| crystal | space group | case | method | mean NN distance [Å] | minimum first-shell coordination distance d$_{min}$ of Pb [Å] | first-shell Pb bond distance (max.) [Å] |
|---|---|---|---|---|---|---|
| Pb1 Sn1 Te2 | P4/mmm, No. 123 | -2.25% biaxial strain in the (001) plane, other dimensions held | r²SCAN | 3.154 | 3.154 | 3.235 |